First-principles data

Crystal, Space group, System, Theory, Surface energy per unit area [J m⁻²]
MgZrRhIn(110) surface, "F-43m, No. 216", 4.6 Å film, PET-MAD-S 1.6 (machine-learned potential), 1.15